Computed values

formula & space group & case & functional & remark & result \\
\hline
cubic silicon (Si) & Fd$\bar{3}$m & sheared along [1$\bar{1}$0] on (111), cell otherwise free to relax & DFT (PBEsol) & the same calculation in r2SCAN missed its lab check & ideal shear strength (ISS) taken as the first peak in true stress 7.64 GPa \\
W & Im-3m & in shear on (110) along [1-10], other stresses relaxed & DFT (r2SCAN) & this method missed its lab check & ideal shear strength (ISS) taken as the first peak in true stress 20.6 GPa; ratio of ideal shear strength to shear modulus 0.113 \\